Calculated properties

At the r²SCAN level, the sodium lithium strontium phosphide Na2Li2SrP2 (R-3m, rhombohedral) shows an average electron effective mass of 0.42 mₑ.

According to GLLB-SC, Sr2AsI (R-3m, rhombohedral) has an average electron effective mass of 0.47 mₑ.

At the PBEsol level, the lead zirconium tin oxide Pb2ZrSnO6 (Pmm2, orthorhombic) (-1% biaxial strain in the (001) plane) shows an average electron effective mass of 0.34 mₑ.

According to HSE06, tetragonal perovskite strontium hafnium oxide (-1.5% uniaxial strain along [110]) has an average electron effective mass of 0.59 mₑ.